SnHfSi2O8 [P2/m], on the lattice of SnGeSi2O8 by DFT (r2SCAN) -> mean distance to the nearest neighbour 1.790 Å, mean distance from the Hf site to its 6 nearest neighbours 2.002 Å
HfZrGeN [P-6m2], on the lattice of HfZrSnN by DFT (r2SCAN) -> mean distance to the nearest neighbour 2.469 Å, mean distance from the Ge site to its 12 nearest neighbours 3.141 Å
AgY2 [P4/mmm], on the lattice of MgY2 by DFT (r2SCAN) -> mean distance to the nearest neighbour 3.300 Å, mean distance from the Ag site to its 13 nearest neighbours 3.411 Å
Pb2Fe2OS2F2 [I4/mmm], -3% biaxial strain in the (001) plane, other dimensions held by DFT (r2SCAN) -> mean distance to the nearest neighbour 2.320 Å, shortest distance from O to its first shell of neighbours 1.936 Å, longest distance from O to its first shell of neighbours 1.936 Å
orthorhombic Ba₂Au₂Zn [Immm, #71], in the Ba₂Rh₂Zn lattice by DFT (r2SCAN) -> mean distance to the nearest neighbour 2.863 Å, mean distance from the Au site to its 2 nearest neighbours 2.622 Å
tetragonal BaCuGe₃ [I4mm, #107], in the BaAuGe₃ lattice by DFT (r2SCAN) -> mean distance to the nearest neighbour 2.775 Å, mean distance from the Cu site to its 5 nearest neighbours 2.592 Å
cubic HfV₄W [F-43m, #216], in the TiV₄W lattice by DFT (r2SCAN) -> mean distance to the nearest neighbour 2.613 Å, mean distance from the Hf site to its 16 nearest neighbours 2.933 Å
monoclinic Tl₂SnPbSe₃ [Cm, #8], in the Tl₂SnPbS₃ lattice by DFT (r2SCAN) -> mean distance to the nearest neighbour 2.838 Å, mean distance from the Se site to its first shell of neighbours 2.966 Å
RbAgGaF5 [Pmmm], on the lattice of RbKGaF5 by DFT (r2SCAN) -> mean distance to the nearest neighbour 2.138 Å, mean distance from the Ag site to its 10 nearest neighbours 2.851 Å
Heusler Co2MnGa [Fm-3m], +4.5% uniaxial strain along [111], other dimensions held by DFT (r2SCAN) -> mean distance to the nearest neighbour 2.470 Å, shortest distance from Ga to its first shell of neighbours 2.469 Å, longest distance from Ga to its first shell of neighbours 2.573 Å
trigonal PbZnSnS₃ [P3m1, #156], in the PbCdSnS₃ lattice by DFT-PBEsol -> mean distance to the nearest neighbour 2.687 Å, mean distance from the Zn site to its 6 nearest neighbours 2.696 Å
orthorhombic In₄GaP₃As₂ [Imm2, #44], in the In₄GaP₃Sb₂ lattice by DFT (r2SCAN) -> mean distance to the nearest neighbour 2.614 Å, mean distance from the As site to its 4 nearest neighbours 2.663 Å
orthorhombic CsAuMnTe₂ [Cmme, #67], in the CsAuHgTe₂ lattice by hybrid DFT (HSE06) -> mean distance to the nearest neighbour 2.930 Å, mean distance from the Mn site to its 4 nearest neighbours 2.818 Å
hexagonal ZrCu₂Ga [P6₃/mmc, #194], in the ZrCu₂Sn lattice by DFT (r2SCAN) -> mean distance to the nearest neighbour 2.651 Å, mean distance from the Ga site to its 6 nearest neighbours 2.596 Å
tetragonal ordered Hf₁.₅Ti₀.₅Rh [P4mm, #99], -2.25% biaxial (001) strain at constant perpendicular cell length by DFT (r2SCAN) -> mean distance to the nearest neighbour 2.740 Å, shortest distance from Ti to its first shell of neighbours 2.671 Å, longest distance from Ti to its first shell of neighbours 3.493 Å
tetragonal Ru₅Ni [P4/mmm, #123], in the Fe₅Ni lattice by DFT (r2SCAN) -> mean distance to the nearest neighbour 2.473 Å, mean distance from the Ru site to its 12 nearest neighbours 2.564 Å
MgY2SiO6 [I4/m], on the lattice of MgLa2SiO6 by DFT (r2SCAN) -> mean distance to the nearest neighbour 1.947 Å, mean distance from the Y site to its 12 nearest neighbours 2.712 Å
ZnSiN2 [R3m], +2.25% shear strain between [1-100] and [0001] by DFT (r2SCAN) -> mean distance to the nearest neighbour 1.774 Å, shortest distance from Zn to its first shell of neighbours 1.935 Å, longest distance from Zn to its first shell of neighbours 2.110 Å
Sr2CdTeO6 [Fm-3m], on the lattice of Ba2CdTeO6 by hybrid DFT (HSE06) -> mean distance to the nearest neighbour 2.163 Å, mean distance from the Sr site to its 12 nearest neighbours 2.963 Å
TaV2C2 [R-3m], on the lattice of HfV2C2 by DFT (r2SCAN) -> mean distance to the nearest neighbour 2.083 Å, mean distance from the Ta site to its 6 nearest neighbours 2.243 Å
Lu2B [R-3m], on the lattice of Gd2B by DFT-PBEsol -> mean distance to the nearest neighbour 2.522 Å, mean distance from the Lu site to its 3 nearest neighbours 2.522 Å
orthorhombic Ga₅PAs₃Sb [Imm2, #44], in the Al₅PAs₃Sb lattice by DFT (r2SCAN) -> mean distance to the nearest neighbour 2.467 Å, mean distance from the Ga site to its 4 nearest neighbours 2.485 Å
trigonal CaBi₂O₆ [P-31m, #162], in the SrBi₂O₆ lattice by DFT (r2SCAN) -> mean distance to the nearest neighbour 2.179 Å, mean distance from the Ca site to its 6 nearest neighbours 2.526 Å
Nb3Ti2Mo4 [P-3m1], on the lattice of Nb3W2Mo4 by DFT (r2SCAN) -> mean distance to the nearest neighbour 2.708 Å, mean distance from the Ti site to its 14 nearest neighbours 2.950 Å
β-HfMo2O8 [C2/c], +3% uniaxial strain along [100], other dimensions held by hybrid DFT (HSE06) -> mean distance to the nearest neighbour 1.822 Å, shortest distance from Mo to its first shell of neighbours 1.661 Å, longest distance from Mo to its first shell of neighbours 2.043 Å
tetragonal MgPd₅Se [P4/mmm, #123], in the MgPd₅Te lattice by DFT (r2SCAN) -> mean distance to the nearest neighbour 2.673 Å, mean distance from the Se site to its 8 nearest neighbours 2.604 Å
Al3P2As [P3m1], +2.25% biaxial strain in the (0001) plane, other dimensions held by DFT (r2SCAN) -> mean distance to the nearest neighbour 2.407 Å, shortest distance from Al to its first shell of neighbours 2.387 Å, longest distance from Al to its first shell of neighbours 2.473 Å
monoclinic Cd₂Ge₂AsP₂Sb [C2, #5], in the Cd₂Sn₂AsP₂Sb lattice by DFT (r2SCAN) -> mean distance to the nearest neighbour 2.560 Å, mean distance from the Ge site to its 4 nearest neighbours 2.541 Å
tetragonal ordered AgZn₀.₅Cd₀.₅ [I-4m2, #119], in the Ag₂ZnIn lattice by DFT (r2SCAN) -> mean distance to the nearest neighbour 2.925 Å, mean distance from the Cd site to its 12 nearest neighbours 2.931 Å
hexagonal Nb₄InSiC₂ [P-6m2, #187], in the Nb₄InGaC₂ lattice by DFT (r2SCAN) -> mean distance to the nearest neighbour 2.377 Å, mean distance from the Si site to its 12 nearest neighbours 2.934 Å
AuSnIn2 [Pm], on the lattice of AuAgIn2 by DFT (r2SCAN) -> mean distance to the nearest neighbour 2.783 Å, mean distance from the Sn site to its 9 nearest neighbours 2.942 Å
HgZn4Te5 [I-4m2], +1.2% shear strain between [100] and [001] by hybrid DFT (HSE06) -> mean distance to the nearest neighbour 2.678 Å, shortest distance from Te to its first shell of neighbours 2.658 Å, longest distance from Te to its first shell of neighbours 2.816 Å